Simulation summary

| compound | case | method | remark | result |
|---|---|---|---|---|
| Ge dangling bond (backed by two Si and one Ge) with added NH2 near the interface of SiO2 on relaxed Si0.5Ge0.5(001) | 0.9 Å into the Si0.5Ge0.5 from interface 1 | DFT-HSE06 | one site in one model; the passivant also bonds to other atoms; its rebonding leaves an atom further out short of a bond; this method missed its lab check | 73Ge isotropic hyperfine interaction at the main spin-bearing atom, charge state +1 -95.7 MHz |
| an O vacancy with added H near the interface of HfO2 on Ge(001) | 0.4 Å into the amorphous HfO2 from interface 1, the upper (001) face of Ge against HfO2 | DFT-HSE06 | one site in one model; this method missed its lab check | 73Ge isotropic hyperfine interaction at the main spin-bearing atom, charge state 0 -204.4 MHz |